With DFT-r2SCAN, we obtain for the Al_Si–Cᵢ center in 4H-SiC [No. 186] (4H polytype, charge +1, Cs symmetry, atom: the defect's C, with 1 C, 1 Si and 1 Al as neighbours) a largest wavenumber from the one-atom partial Hessian (rest of the lattice frozen) of 1340 1/cm, an Einstein wavenumber along the intermediate principal axis (all other atoms fixed) of 596 1/cm and a lowest principal Einstein frequency of the atom with the rest of the lattice held fixed of 393 1/cm.
With HSE06 at r2SCAN's lattice, we obtain for the Si_N–v_N center in beta-Si₃N₄ (charge +1, C1 symmetry, atom: the defect's Si, with 1 N and 3 Si as neighbours) a largest wavenumber from the one-atom partial Hessian (rest of the lattice frozen) of 533 1/cm.
Calculations on the Lu_Hf–Si_Hf center in monoclinic HfO₂ (charge -1, C1 symmetry, atom: the defect's Si, with 4 O as neighbours) with DFT-r2SCAN yield a largest wavenumber from the one-atom partial Hessian (rest of the lattice frozen) of 628 1/cm, an Einstein wavenumber along the intermediate principal axis (all other atoms fixed) of 602 1/cm and a lowest principal Einstein frequency of the atom with the rest of the lattice held fixed of 531 1/cm.
Calculations on Bᵢ in Si (charge -1, C1 but nearly Cs symmetry, atom: the defect's B, with 4 Si as neighbours) with DFT-r2SCAN yield a largest wavenumber from the one-atom partial Hessian (rest of the lattice frozen) of 754 1/cm, an Einstein wavenumber along the intermediate principal axis (all other atoms fixed) of 506 1/cm and a lowest principal Einstein frequency of the atom with the rest of the lattice held fixed of 425 1/cm.